Crystal & Space group & Case & Theory & Density of electronic states g(E) within roughly 0.2 eV on either side of the Fermi level [states/eV per atom] \\
\hline
AlZn & No. 129 & (1 0 0) facet, slab thickness = 12.7 Å & optB88-vdW & 0.342 \\
Zn₂Cu₂Ca & No. 139 & (1 0 0) facet, slab thickness = 8.2 Å & HSEsol & 0.349 \\